Simulation summary

Compound  Case  Theory  Average total charge on the outer waters (IAO analysis) [e]
H2PO2⁻ in aqueous solution  singlet; ligand, in any protonation state: hypophosphite  ωB97M-V/SMD//B3LYP-D4 with 12 explicit outer waters  -0.40
[Hf(OH)5(H2O)]⁻ in aqueous solution  octahedral, singlet  ωB97M-V/SMD//B3LYP-D4 with 12 explicit outer waters  -0.42
aqueous C6H11N3O2²⁺  singlet, protonated at amine N, carboxyl O and ring N ×2; ligand, in any protonation state: L-histidinate  ωB97M-V/SMD//B3LYP-D4 with 12 explicit outer waters  0.42
aqueous-phase NH3  singlet  ωB97M-V/SMD//B3LYP-D4 with 12 explicit outer waters  -0.11